At the r2SCAN+U level, Ba3Fe2TiO9 (space group P-3m1) shows a calculated band gap of 0.00 eV. At the r2SCAN level, YTiPt6 (space group P4/mmm) shows an elastic constant (C11) of 304 GPa, an elastic constant (C12) of 174 GPa, an elastic constant (C13) of 171 GPa, an elastic constant (C33) of 305 GPa, an elastic constant (C44) of 111 GPa and an elastic constant (C66) of 118 GPa. At the r2SCAN + SOC level, ZnSnP₂O₇ (space group P1̄) shows a valence spin splitting of 0.00 meV, a valence spin splitting coefficient α of 0.00 eV Å, a conduction spin splitting of 0.00 meV and a conduction spin splitting coefficient α of 0.00 eV Å. At the HSE06 level, Fr₂CrAs₂ (space group Ibam) shows a calculated band gap of 0.00 eV. At the r2SCAN level, Co2Ni13 (space group P-1) shows a mean Bader charge (Co) of 0.19 e and a mean Bader charge (Ni) of -0.03 e. According to r2SCAN+rVV10, C₆H₅BrN₂O₂ (space group Pna2₁) has an energy above hull of 436 meV/atom, a cohesive energy of 4.77 eV/atom and a density of 2.08 g/cm³. At the r2SCAN+U level, CeInSn₂Br₈ (space group P2/m) shows a field gradient Vzz (In) of -2.15 ×10²¹ V/m², a field gradient's asymmetry (In) of 0.63, a quadrupole coupling size (In) of 40.1 MHz, a highest NQR line (In) of 6.46 MHz, a field gradient Vzz (Sn) of -4.10 ×10²¹ V/m² and a field gradient's asymmetry (Sn) of 0.32. According to r2SCAN, Sr3Pt7Au2 (space group R-3m) has a shear modulus of 52.4 GPa, a Young's modulus of 140 GPa, a Poisson ratio of 0.33, a density of 14.2 g/cm³, a hydrostatic bulk modulus of 138 GPa and a universal anisotropy index of 0.26.